At the G0W0 from r2SCAN + r2SCAN relaxation energies level, a substitutional tin impurity at the zirconium site in tetragonal zirconium dioxide (remark: the host's gap may be too narrow; the carriers probably lie mostly on the host's atoms; not converged with the cell's size; not checked against measurements) shows a transition level above valence band (0/-2) of 4.53 eV. At the DD-RSH-CAM level, a substitutional cadmium impurity at the tungsten site in 2H-tungsten diselenide (remark: a charge may not be stable) shows a transition level above valence band (+1/0) of 0.05 eV and a transition level below conduction band (+1/0) of 1.46 eV. At the r2SCAN with HSE06 band edges level, a molybdenum interstitial in monoclinic hafnia (space group P2₁/c) (remark: a lower state may be missing; less sure for a partly filled d or f shell; the host's gap may be too narrow) shows a transition level above valence band (+2/+1) of 3.42 eV, a transition level below conduction band (+2/+1) of 2.27 eV, a transition level above valence band (+1/0) of 4.27 eV and a transition level below conduction band (+1/0) of 1.41 eV. When Si (Fd-3m) is measured, the defect level below the conduction band is 107 meV (for Mg, interstitial double donor, neutral Mg0, approximate) and the defect level below the conduction band is 256 meV (for Mg, interstitial singly ionized Mg+, double donor, approximate ionisation limit, photoconductivity spectroscopy). According to HSE06, a magnesium interstitial in c-silicon (net spin 0 μB at charge +2 and 1 μB at charge +1) (remark: depends on the cell's size) has a transition level above valence band (+2/+1) of 0.89 eV and a transition level below conduction band (+2/+1) of 0.25 eV. At the HSE06 level, a substitutional cadmium impurity at the aluminum site in ordered In₀.₁₂₅Al₀.₈₇₅N (space group Cm) (an ordered alloy, on the 2a site with 4 N neighbours at a mean 1.91 Å) (remark: the host's gap may be too narrow; not checked against measurements) shows a transition level above valence band (0/-1) of 0.91 eV and a transition level below conduction band (0/-1) of 3.64 eV. At the r2SCAN with HSE06 band edges level, a substitutional arsenic impurity at the oxygen site in B-tantala (on the 8f site with 2 Ta neighbours at a mean 1.92 Å) (remark: an unsure finite-size correction; the host's gap is unsure; this method missed its lab check) shows a transition level above valence band (+5/+3) of 2.81 eV and a transition level below conduction band (+5/+3) of 1.93 eV. According to HSE06, a substitutional hafnium impurity at the gallium site in zinc-blende gallium(III) arsenide (space group F4̄3m) (remark: spin-orbit coupling matters here, and is left out; less sure for a partly filled d or f shell; this method missed its lab check) has a transition level above valence band (+1/0) of 1.30 eV and a transition level below conduction band (+1/0) of 0.06 eV. At the HSE06 level, O_i in a-In-Zn-O (In:Zn = 2:1) (at a site where it rests at charge 0 as a peroxide ion, with O bonded to Zn at 2.08 Å, In at 2.18 Å, In at 2.44 Å, and O bonded to In at 2.26 Å, In at 2.27 Å) (remark: a learned potential made the glass; not checked against measurements, and a related check on crystals missed; one site in one model; includes a lasting rearrangement of the glass) shows a transition level above valence band (0/-2) of 1.15 eV. According to DD-r2SCAN, a substitutional antimony impurity at the nitrogen site in wurtzite gallium(III) nitride (net spin 2 μB at charge +2 and 1 μB at charge +1) (remark: the spin is unsure) has a transition level above valence band (+2/+1) of 0.75 eV and a transition level below conduction band (+2/+1) of 2.94 eV. At the r2SCAN+rVV10+SOC level, a vacancy of Pt beside a vacancy of Se in free-standing monolayer 1T-PtSe2 (remark: an unsure charge correction; such values missed their lab check) shows a transition level above valence band (+2/+1) of -0.78 eV, a transition level below conduction band (+2/+1) of 2.17 eV, a transition level relative to the vacuum level (+2/+1) of -6.53 eV, a transition level above valence band (-1/-2) of 1.88 eV, a transition level below conduction band (-1/-2) of -0.49 eV and a transition level relative to the vacuum level (-1/-2) of -3.87 eV. According to r2SCAN with HSE06 band edges, B on O's site in α-Ga2O3 (space group R-3c) (remark: a lower state may be missing; the host's gap may be too narrow) has a transition level above valence band (+1/-1) of 4.30 eV and a transition level below conduction band (+1/-1) of 0.34 eV. According to r2SCAN with HSE06 band edges, a substitutional palladium impurity at the aluminum site in cubic aluminum arsenide (remark: less sure for a partly filled d or f shell; a charge may not be stable) has a transition level above valence band (-1/-2) of 1.82 eV and a transition level below conduction band (-1/-2) of 0.27 eV. At the r2SCAN with HSE06 band edges level, a carbon interstitial in macedonite (PTO) (remark: a lower state may be missing; the host's gap is unsure) shows a transition level above valence band (-1/-2) of 2.48 eV and a transition level below conduction band (-1/-2) of 0.57 eV. According to r2SCAN+rVV10 on r2SCAN geometries, amorphous Zn₂SiO₄ with one added Mo atom (mean over cells' lowest sites) (remark: not checked against measurements; a learned potential made the glass; an electronic state is unsure; a charge between them is left out, as it didn't stay on the guest) has a transition level above valence band (+3/+1) of 1.93 eV. At the rev-vdW-DF2 level, substitutional Co on the W site in freestanding 2H-WS₂ monolayer (remark: its spin or shape changed in this method; such values missed their lab check) shows a transition level above valence band (+1/0) of 0.28 eV, a transition level below conduction band (+1/0) of 1.59 eV and a transition level relative to the vacuum level (+1/0) of -5.65 eV. At the HSE06 level, a substitutional niobium impurity at the aluminum site in sapphire (aluminum oxide) (remark: less sure for a partly filled d or f shell; the host's gap may be too narrow) shows a transition level above valence band (+2/+1) of 3.57 eV, a transition level below conduction band (+2/+1) of 4.54 eV, a transition level above valence band (+1/0) of 4.71 eV, a transition level below conduction band (+1/0) of 3.40 eV, a transition level above valence band (0/-1) of 6.16 eV and a transition level below conduction band (0/-1) of 1.95 eV. At the r2SCAN level, a complex of an aluminum vacancy and a substitutional yttrium impurity at the aluminum site in wurtzite aluminum nitride (space group P6₃mc) (net spin 2 μB at charge -1 and 1 μB at charge -2, in a metastable form at charge -2) (remark: this method missed its lab check) shows a transition level above valence band (-1/-2) of 1.98 eV and a transition level below conduction band (-1/-2) of 2.93 eV. According to r2SCAN with HSE06 band edges, interstitial As in Si2CN4 (space group Aea2) (remark: a lower state may be missing; the host's gap may be too narrow) has a transition level above valence band (+1/0) of 2.23 eV, a transition level below conduction band (+1/0) of 3.54 eV, a transition level above valence band (0/-1) of 2.95 eV and a transition level below conduction band (0/-1) of 2.83 eV. According to HSE06, a silicon–nitrogen divacancy in β-silicon nitride (on the N site with 3 Si neighbours at a mean 1.73 Å, net spin 3 μB at charge +2 and 2 μB at charge +1) (remark: the same atoms are lower as another defect; the spin is unsure) has a transition level above valence band (+2/+1) of 0.38 eV and a transition level below conduction band (+2/+1) of 5.39 eV. According to DD-RSH-CAM, Mn on Si's site in zinc-blende GeSi (space group F-43m) (remark: may be too deep; less sure for a partly filled d or f shell; this method missed its lab check) has a transition level above valence band (0/-1) of 0.45 eV and a transition level below conduction band (0/-1) of 0.56 eV. At the HSE06 level, a substitutional zirconium impurity at the germanium site in alpha-germanium monoselenide (remark: a less sure level; less sure for a partly filled d or f shell) shows a transition level above valence band (+2/+1) of 0.58 eV, a transition level below conduction band (+2/+1) of 0.78 eV, a transition level above valence band (+1/0) of 1.25 eV and a transition level below conduction band (+1/0) of 0.12 eV. At the HSE06 level, freestanding monolayer h-BN with O substituted at the N site (remark: the electrons may not be bound; such values missed their lab check) shows a transition level above valence band (0/-1) of 6.61 eV and a transition level relative to the vacuum level (0/-1) of 0.04 eV. At the r2SCAN with HSE06 band edges level, a substitutional arsenic impurity at the oxygen site in ordered PbZr₀.₅Ti₀.₅O₃ (space group R3m) (on the 9b site with 1 Zr + 1 Ti + 1 Pb neighbours at a mean 2.19 Å) (remark: the host's gap is unsure; this method missed its lab check) shows a transition level above valence band (+3/-1) of 2.13 eV and a transition level below conduction band (+3/-1) of 1.74 eV. At the G0W0 from r2SCAN + r2SCAN relaxation energies level, a carbon interstitial in ordered Hf₀.₅Zr₀.₅O₂ (space group P1̄) (an ordered alloy) (remark: a lower state may be missing; an unsure finite-size correction; the host's gap may be too narrow; not converged with the cell's size; not checked against measurements) shows a transition level above valence band (+4/+2) of 2.15 eV.